According to phonons at Γ and the response to a field (r2SCAN+rVV10), TaCu$_{2}$LiTe$_{4}$ in P-42m, tetragonal (temperature: 600, bands: hse06, carriers: holes, doping: 19) has an AMSET input static dielectric constant ε$_{0}$ of 7.5 and a ħω_po of 28 meV.